{"compound": "ZnGeTe2", "space_group": "No. 156", "method": "r2SCAN+rVV10", "bulk modulus B [GPa]": 45}
{"compound": "Fe10GaB3", "space_group": "No. 225", "method": "r2SCAN", "bulk modulus B [GPa]": 183}
{"compound": "ScRhZrRuTe2", "space_group": "R3m", "method": "PBEsol", "bulk modulus B [GPa]": 139}
{"compound": "ZnBr2", "space_group": "R-3m", "method": "r2SCAN+rVV10", "bulk modulus B [GPa]": 26}
{"compound": "Cs4Fe5Ge4Si3O24", "space_group": "No. 2", "method": "r2SCAN+U", "bulk modulus B [GPa]": 35}
{"compound": "LiBiAl6V8O32", "space_group": "No. 146", "method": "r2SCAN+rVV10", "bulk modulus B [GPa]": 58}
{"compound": "PdCrO4", "space_group": "C2/c", "method": "r2SCAN+U", "bulk modulus B [GPa]": 27}
{"compound": "low-temperature Ni3Sn2", "method": "r2SCAN", "bulk modulus B [GPa]": 147}